Compound & Space group & Functional & Volume [A^3/atom] \\
\hline
CsTlPuCl$_{6}$ & Cc & r2SCAN+U & 32.5 \\